RuRhZnSn (F-43m) by OFR2 → D(E) averaged from about 0.2 eV below to about 0.2 eV above EF 0.301 states/eV per atom, average electron speed at the Fermi level 7.500 10⁵ m/s